Simulation summary

When an ordered monolayer of the phosphonic acid C6H2F5O3P (R-PO(OH)2 → RPO3H* + ½ H2, R = pentafluorophenyl) on bare Cu(111) substrate (grafting density 3.64 molecules/nm², 2 per simulation cell) is calculated with r²SCAN+rVV10 on rev-vdW-DF2 geometries (remark: this kind of calculation missed its lab check; such changes were mostly too negative), the coating-induced work function change is 0.00 eV.
We ran r²SCAN+rVV10 on rev-vdW-DF2 geometries on an ordered monolayer of the phosphonic acid C4H11O3P (R-PO(OH)2 → RPO3H* + H*, R = butyl, H* on a surface anion) on clean monoclinic HfO2(001) (grafting density 2.53 molecules/nm², 2 per simulation cell) (remark: this kind of calculation missed its lab check; such changes were mostly too negative; protons moved, so the layer isn't quite the equation's product; includes a rearrangement of the surface) and found that its WF shift vs. uncoated substrate (flat-band vacuum-level step) is -2.18 eV.
We ran r²SCAN+rVV10 on rev-vdW-DF2 geometries on an ordered monolayer of the phosphonic acid C11H23O3P (R-PO(OH)2 → RPO3H* + H*, R = undec-10-enyl, H* on a surface anion) on Al2O3(0001) (α phase, clean surface) (grafting density 5.11 molecules/nm², 1 per simulation cell) (remark: this kind of calculation missed its lab check; such changes were mostly too negative; protons moved, so the layer isn't quite the equation's product; includes a rearrangement of the surface) and found that its WF shift vs. uncoated substrate (flat-band vacuum-level step) is 0.39 eV.
We ran rev-vdW-DF2 on an ordered monolayer of the phosphonic acid C6H7O3P (R-PO(OH)2 → RPO3* + H2, R = phenyl) on bare W(110) substrate (grafting density 4.72 molecules/nm², 2 per simulation cell) (remark: this kind of calculation missed its lab check; such changes were mostly too negative) and found that its coating-induced work function change is -1.80 eV.
When an ordered monolayer of the thiol C7H8S (R-SH → RS* + ½ H2, R = benzyl) on bare Ru(0001) (3.97 molecules per nm², 2 per cell) is calculated with rev-vdW-DF2 (remark: this kind of calculation missed its lab check; such changes were mostly too negative), the coating-induced work function change is -1.93 eV.